AsLaNRu (P4/nmm), neutral La vacancy, 32-atom cell; HISS; electronic DOS in a window of about ±0.4 eV centered on the Fermi energy 0.268 states/eV per atom
In<sub>2</sub>S<sub>5</sub> (C2/m); r2SCAN+D3(BJ); E<sub>form</sub> -0.39 eV/atom
As<sub>3</sub>Sb<sub>5</sub>Sc<sub>10</sub>Se<sub>2</sub> (Pm); HSE06; E<sub>form</sub> -1.40 eV/atom
Y2IrSi2 (C2/m), Ge substituting for Si (next to 1 Ir, 1 Si and 7 Y), 1 in 12; r2SCAN+rVV10 (remark: doubtful: the average over energy may be far from the value at the Fermi level itself, and can even change the other way); electronic DOS in a window of about ±0.4 eV centered on the Fermi energy 0.546 states/eV per atom